BeGeSb2 in I-42d, (101) face, terminated by half a layer of Sb over Be, from the bulk band edges / HSE / EA 3.91 eV